First-principles data

1. orthoferrite FeYO3: B3LYP (remark: the highest of several in any direction) longitudinal-optical (LO) phonon frequency at the Brillouin zone center 641 1/cm
2. KPb2Cl5 (P21/c): r²SCANh (remark: it relaxed far from the starting structure; the highest of several in any direction) longitudinal-optical (LO) phonon frequency at the Brillouin zone center 229 1/cm
3. Ba3V2O8 (R-3m): r²SCANh (remark: the highest of several in any direction) longitudinal-optical (LO) phonon frequency at the Brillouin zone center 953 1/cm
4. zircon-type ScPO4: r2SCAN (remark: the highest of several in any direction) longitudinal-optical (LO) phonon frequency at the Brillouin zone center 1203 1/cm